gas-phase dissociation ZrMeF2⁺ → ZrF2 + CH3⁺ | ωB97M-V//ωB97X-D3(BJ) (remark: not checked against measurements; a ground state's spin is unsure) | dissociation energy (T = 0 K): 5.74 eV
clean ruthenium (0001) surface, tetrakis(dimethylamido)hafnium adsorbed on a full inhibitor layer of methanethiol (bound by MeSH → CH3S* + ½ H2; 6.3 per nm²), less one molecule per cell,, 1.57 nm² of surface per supercell | r2SCAN+rVV10 (remark: the inhibitors move aside, over an unknown barrier) | shortest distance from the molecule's Hf to an inhibitor's S: 2.94 Å | height of the precursor's Hf relative to the undisturbed layer's topmost non-H atom: 1.0 Å | net Bader charge of the adsorbed molecule: 0.06 e
gaseous Ni(PH3)⁺, doublet, cation of: (phosphine)nickel | ωB97X-D3(BJ) | Hirshfeld atomic charge of Ni: 0.54 e | Hirshfeld charge on PH3: 0.46 e | net Hirshfeld spin population at the Ni site: 0.98 | spin population on the PH3 fragment from Hirshfeld analysis: 0.01
zinc-blende CdS (#216), Sn_Cd, growth conditions chosen to minimise the dopant's formation energy, chemical potentials of -0.47 eV (Sn) and -1.11 eV (Cd) referenced to the elements | r2SCAN with HSE06 band edges (remark: not checked against measurements) | E_f(q = +2, EF = E_VBM): -1.90 eV | E_f(q = 0, EF = E_VBM): 1.02 eV
amorphous mixed oxide of indium, gallium and zinc in the atomic proportions 5:1:3, Ga atom (with a share of the trapped electrons; neighbours O at 1.93, 1.95, 2.05 and 2.12 Å; nearest metal Zn at 2.66 Å; 1.61 Å from the defect) at an O vacancy (charge 0; the missing O was bonded to 1 Ga and 2 Zn; nearest metals Ga at 1.6 Å, Zn at 1.7 Å, Zn at 1.7 Å, Zn at 3.0 Å and Zn at 3.2 Å) | LAK ΔSCF on r2SCAN geometries (remark: not checked against measurements; a learned potential made the glass) | Ga 2p XPS binding energy shift vs. the mean over Ga atoms in the defect-free film: 0.01 eV
BN (F-43m), C on B's site, neutral, 1 unpaired electron | DFT-r2SCAN | C off-centering distance d_off: 0.31 Å
SiFI on Si-terminated NbSi2(10-12) | optB88-vdW//rev-vdW-DF2 (remark: the same calculation in rev-vdW-DF2 missed its lab check; some starts fell apart, so it may be short-lived) | formation energy w.r.t. HF(g) + SiH4(g) + HI(g) + H2(g): -2.60 eV
bilayer of WSSe (Se-W-S from the bottom) on MoSSe (S-Mo-Se from the bottom) sliding from AbA BcB to AbA CaC stacking, registry given bottom first, anions in caps, strained to a shared lattice constant a | optB86b-vdW (remark: not checked against measurements; sensitive to the choice of valence shells) | interlayer E_bind for AbA CaC stacking: 24.61 meV/Å^2 | interlayer sliding barrier starting from the AbA CaC configuration: 14.67 meV per unit cell | sliding energy barrier per unit area from AbA CaC stacking: 1.625 meV/Å^2 | sliding barrier (out of AbA BcB stacking): 13.85 meV per unit cell | ideal interlayer shear strength for sliding from AbA CaC stacking: 438 MPa
(0001) generalized stacking fault at a displacement of ½ × 1/3[1-100] in random hcp Ru0.667Ir0.333, solute atoms not allowed to segregate | DFT-r2SCAN (remark: rough) | fault-normal expansion: 0.11 Å
a-In2O3, O atom (bonded to 4 In; 3.32 Å from the defect) at an O vacancy holding one H (charge +1; as H on metal; the missing O was bonded to 3 In; nearest metals In at 1.9 Å, In at 2.3 Å, In at 2.4 Å, In at 3.4 Å and In at 4.0 Å) | LAK on r2SCAN geometries (remark: such values missed their lab check; a learned potential made the glass) | electric quadrupole coupling constant C_Q of the O-17 nucleus: 2.33 MHz
H-covered Si(100)-p(2×1) with all dimers doubly occupied (one H per dimer Si), O atom (in C2H4O2; bonded to H and C) of reacted acetic acid (inserted into a surface Si-Si bond), surface concentration Γ = 0.85 nm⁻² | HSE06 ΔSCF on r2SCAN+rVV10 geometries (remark: other products may be lower) | O 1s BE (vs. E_vac of the adsorbate-free surface, one-point calibration to experiment): 537.57 eV
a-InZnO (In:Zn = 2:1), In atom (bonded to 5 O; 2.68 Å from the defect) at an O vacancy (charge +2; the missing O was bonded to 3 In and 1 Zn; nearest metals Zn at 1.9 Å, In at 2.3 Å, In at 2.6 Å, In at 2.7 Å and In at 3.2 Å) | DFT-r2SCAN (remark: not checked against measurements; a learned potential made the glass; without the cell's charged background, about 0.2 eV higher per unit of positive charge; with the core hole its sign may differ) | initial-state In 1s core-level binding energy shift relative to the In average in the defect-free film: 0.31 eV | In 1s BE shift (initial state only, same atom, defective minus pristine): 0.58 eV